- Ca1 Cr1 O6 Re1 Sr1 (No. 216): PBE+U (remark: doubtful: it includes the strain energy of another functional's geometry) excess enthalpy over a mechanical mixture of Fm-3m Sr2CrReO6 and Fm-3m Ca2CrReO6 2.096 meV per atom